DFT results

Ca$_4$PbS$_5$ (C2/m, No. 12); r²SCAN; field gradient Vzz (Pb): -2.07 ×10²¹ V/m²; field gradient's asymmetry (Pb): 0.38
AgPS$_3$ (C2/m, No. 12); r²SCAN; field gradient Vzz (Ag): 8.49 ×10²¹ V/m²; field gradient's asymmetry (Ag): 0.03; field gradient Vzz (P): -3.68 ×10²¹ V/m²; field gradient's asymmetry (P): 0.58
YB$_2$C$_2$ (P4/mbm, No. 127); r²SCAN; field gradient Vzz (Y): 1.46 ×10²¹ V/m²; field gradient's asymmetry (Y): 0.00; field gradient Vzz (B): 1.46 ×10²¹ V/m²; field gradient's asymmetry (B): 0.25; quadrupole coupling size (B): 1.43 MHz; highest NQR line (B): 0.725 MHz
WSb2O6 (P21); r²SCAN; field gradient Vzz (W): -25.9 ×10²¹ V/m²; field gradient's asymmetry (W): 0.87
Sr$_3$AgAl$_3$ (C2/m, No. 12); r²SCAN; field gradient Vzz (Ag): 5.47 ×10²¹ V/m²; field gradient's asymmetry (Ag): 0.54
ScZrSi (P4/nmm, No. 129); r²SCAN; field gradient Vzz (Sc): -3.30 ×10²¹ V/m²; field gradient's asymmetry (Sc): 0.00; quadrupole coupling size (Sc): 17.5 MHz; highest NQR line (Sc): 3.76 MHz; field gradient Vzz (Zr): -4.65 ×10²¹ V/m²; field gradient's asymmetry (Zr): 0.00
Li$_6$FeBr$_8$ (I4/mmm, No. 139); r2SCAN+U; field gradient Vzz (Fe): 20.3 ×10²¹ V/m²; field gradient's asymmetry (Fe): 0.05
double perovskite Mn$_2$CrSbO$_6$; r2SCAN+U; field gradient Vzz (Mn): -4.03 ×10²¹ V/m²; field gradient's asymmetry (Mn): 0.25; quadrupole coupling size (Mn): 32.1 MHz; highest NQR line (Mn): 9.52 MHz; field gradient Vzz (Cr): 1.82 ×10²¹ V/m²; field gradient's asymmetry (Cr): 0.43
C$_{10}$H$_{24}$ClGaN$_2$O$_2$ (P$\bar{1}$, No. 2); r2SCAN+rVV10; field gradient Vzz (Ga): -6.05 ×10²¹ V/m²; field gradient's asymmetry (Ga): 0.78; quadrupole coupling size (Ga): 25.0 MHz; highest NQR line (Ga): 13.7 MHz; field gradient Vzz (Cl): 14.9 ×10²¹ V/m²; field gradient's asymmetry (Cl): 0.17
TlBaVF$_6$ (P3m1, No. 156); r2SCAN+U; field gradient Vzz (V): 9.23 ×10²¹ V/m²; field gradient's asymmetry (V): 0.00; quadrupole coupling size (V): 11.6 MHz; highest NQR line (V): 2.49 MHz
Pt$_3$Ga$_2$Sn (P2$_1$/m, No. 11); r²SCAN; field gradient Vzz (Sn): 5.67 ×10²¹ V/m²; field gradient's asymmetry (Sn): 0.24
CrPTe (P2$_1$3, No. 198); r²SCAN; field gradient Vzz (Te): 41.0 ×10²¹ V/m²; field gradient's asymmetry (Te): 0.00